Compound, Symmetry, Theory, Reflectance at a wavelength of 450 nm [%], Reflectance at a wavelength of 550 nm [%], Reflectance at a wavelength of 633 nm [%], Reflectance at a wavelength of 650 nm [%]
BiPtTe, P3m1, r2SCAN+rVV10, 65, 62, 56, 56
Ca2Ag3Zn4Al, P-4m2, r2SCAN, 72, 79, 83, 83